With r2SCAN+rVV10 with HSE06 band edges, we obtain for NaBr(100) (Fm-3m) deposited on PbS(100) (Fm-3m), coincidence cell 2 a valence-band offset (film minus the substrate) of -2.55 eV and a conduction-band offset (film minus the substrate) of 2.34 eV. With r2SCAN+rVV10, we obtain for a LiI(100) (Fm-3m)/PbS(100) (Fm-3m) stack an ideal work of separation (W_sep) of 0.484 J/m2, a minimum interfacial distance of 2.58 Å and an interface dipole (ID) of 0.865 eV. With r2SCAN+rVV10, we obtain for a KF(100) (Fm-3m)/ZrO2(100) (Pca2_1) stack an ideal work of separation (W_sep) of 0.792 J/m2, a minimum interfacial distance of 2.22 Å and an interface dipole (ID) of -2.91 eV. With the study of a defect (r2SCAN+rVV10, against HSE06's band edges), we obtain for the V_F defect in Sr3Cd2Sb2F4 [I4/mmm] a defect formation enthalpy at mid-gap E_F under the growth conditions most favourable to the defect of 1.28 eV. With r2SCAN+rVV10 with HSE06 band edges, we obtain for ScRh3(111) (Pm-3m) deposited on CaS(100) (Fm-3m), coincidence cell 2 (remark: this method failed a lab check: a barrier's change between two metals on one substrate) an E_c − E_F at the interface of 0.594 eV and an E_F − E_v at the interface of 2.80 eV. With r2SCAN, we obtain for Tl3Sr2YO8 [Pmc21] a total magnetic moment per atom of 0.0 μB/atom. Calculations on a Ta2C(01-11) (P-3m1)/InN(11-20) (P6_3mc) stack with r2SCAN+rVV10 (remark: this method failed a lab check: work of separation) yield an ideal work of separation (W_sep) of 3.31 J/m2. Calculations on P4/mmm BaNb7O9(001) on Fm-3m SrO(100) with r2SCAN+rVV10 yield a minimum interfacial distance of 2.39 Å and an interface dipole (ID) of 1.35 eV.